Simulation summary

According to the DFT code (rVV10), copper bound at the aluminum site in silica of OFF topology with 3 Ge has a host–guest binding energy for CO of 151 kJ/mol, a host–guest binding energy for N2 of 73.5 kJ/mol, a host–guest binding energy for CO2 of 45.5 kJ/mol and a diameter of the largest free sphere (D_f) of 6.0 Å.